{"formula": "Y3Ga3Al2O12", "sg": "Ia-3d", "xc": "r²SCAN", "elastic constant (C11) [GPa]": 306, "elastic constant (C12) [GPa]": 117, "elastic constant (C44) [GPa]": 106}